Calculated properties

r2SCAN+rVV10 predicts that monoclinic V₂MoSe₆ [No. 12] has a density of 6.16 g cm⁻³, an energy above the lowest-energy combination of other phases of 80 meV per atom, an energy of cohesion of 4.31 eV per atom and a N(EF) of 0.30 per eV per atom.
r2SCAN+rVV10 gives orthorhombic YCuNiS₄ [No. 69] (remark: the magnetic order is undecided) a magnetic moment per atom of 0.1 Bohr magnetons per atom.
G₀W₀@HSE06 with spin-orbit coupling predicts that orthorhombic RbHg₂Cd₂As₃ [No. 47] (start: HSE06) has a classification margin from one-shot GW of 0.11 eV, a signed inversion gap at the G0W0 level (negative when bands are inverted) of -0.11 eV and a persistent inversion energy in the single-shot GW approximation of -0.11 eV.
DFT-r2SCAN predicts that tetragonal ScOsO₄ [No. 113] has a rigidity modulus of 93 GPa and a tensile modulus of 244 GPa.